Calculations on Bi$_2$ZnZrO$_6$ (space group #146) with r2SCAN yield a mean electron mass of 0.68 m_e.